Simulation summary

We ran PBE+D3(BJ) on Mg$_{2}$O$_{4}$Si (space group P$\bar{3}$m1, #164) (at 7.5 GPa) (remark: doubtful: it includes the strain energy of another functional's geometry) and found that its enthalpy relative to the Pnma structure is 67.80 meV/atom.
When PdSi (space group Pmmn) (at 1.5 GPa) is calculated with WC (remark: doubtful: it includes the strain energy of another functional's geometry), the enthalpy relative to the Pnma structure is 35.11 meV/atom.